{"formula": "hydroxylated α-cristobalite SiO2(101) with 4.9 single silanols per nm²", "case": "reaction O-WCl4* + ZnEt2 → O-WEtCl3* + ZnEtCl (ligand swap with a co-reactant; following O-H* + WCl5 → O-WCl4* + HCl; the grafted W is bonded to one O and one OH of the surface), lateral cell area of 1.63 nm²", "xc": "r2SCAN+rVV10", "transition-state Bader charge of the reacting W atom [e]": 2.41, "transition-state Bader charge of the reacting Cl atom [e]": -0.56, "transition-state Bader charge of the reacting Zn atom [e]": 0.87, "transition-state Bader charge of the reacting C atom [e]": -0.47}